otherwise clean Si(001)-2×1 under −1.5% in-plane strain, reaction Cl* + H* → HCl(g) (recombinative desorption) at the two atoms of one dimer (Si-Cl and Si-H), 2.29 nm² cell / RPBE//r2SCAN+rVV10 (remark: r2SCAN+rVV10 missed its lab check on barriers; no saddle was found) / activation energy 2.27 eV
methylated amorphous SiO$_2$ with 2.8 Si-CH$_3$/nm² and 1.4 OH/nm² (model of SiOCH), reaction C3H9OSi* + H* → C3H10OSi at a full inhibitor layer of hexamethyldisilazane (bound by SiMe3(NHSiMe3) + H* → SiC3H9* + SiC3H11N; 0.7 per nm²), 1.45 nm² cell / ωB97M-V//r2SCAN+rVV10 (remark: r2SCAN+rVV10 missed its lab check on layers' densities and losses; from a constrained structure, not a true saddle; one patch of a glass that a learned potential made; the products lie above the transition state; the saddle may be that of another motion; the slab may have a lower form) / activation barrier 5.59 eV